Computed values

Crystal & Symmetry & Case & Functional & Bulk elastic modulus [GPa] \\
\hline
Hf5 N4 & P-3m1 & no spin & r2SCAN & 245 \\
Ca1 O6 Si2 V1 & C2/c & - & r2SCAN+U & 117 \\
Cd1 Mg2 Se2 Te1 & P3m1 & - & r2SCAN+rVV10 & 47 \\
Co5 Fe1 & Cmmm & - & r2SCAN & 203 \\
ZnBe3Se4 & P-43m & - & r2SCAN & 76 \\
ThAu2In & Fm-3m & - & PBEsol & 118 \\
As3 In4 P1 & P-43m & - & r2SCAN+rVV10 & 63 \\
Ba1 Ga2 Mg2 N4 & Cm & - & r2SCAN+rVV10 & 132 \\
Fe1 Sb3 Zr5 & P6_3/mcm & - & r2SCAN & 120 \\
Hf2 Se3 & Cc & - & r2SCAN & 75 \\
O48 Ru15 Y16 Zn1 & P-1 & - & r2SCAN & 203 \\
Cd2 Ir1 Y1 & Cmcm & - & r2SCAN & 93 \\
Ba2PbO3 & P-1 & - & r2SCAN & 34 \\
Na1 O4 P1 Zn1 & P2_1/c & - & r2SCAN+rVV10 & 55 \\
Co1 Mg2 O8 Ta2 & C2/c & - & r2SCAN+U & 156 \\
Cu2 O2 Tl1 & Pbcm & - & r2SCAN & 41 \\